Calculated properties

compound	space group	case	functional	result
ordered W0.5Mo0.5Te2	-	isolated sheet	HSE06@PBE	E_vac − E_CBM 3.2 eV
KLaCr2O6	P4/mmm	at 2 GPa	r2SCAN	calculated bandgap 0.0 eV
CuCrO2	C2/m	+0.5% biaxial strain in the (001) plane	PBEsol	me* 0.88 m0
Ge2SbAuTe5	P3m1	+1% biaxial strain in the (0001) plane	rev-vdW-DF2	cell length a 4.288 Å; cell length c 15.70 Å; mass per unit volume 7.321 g/cm³; mean nearest-neighbour distance 2.951 Å; smallest first-neighbour distance of germanium 2.959 Å; distance from germanium to the furthest atom in its first coordination sphere 3.019 Å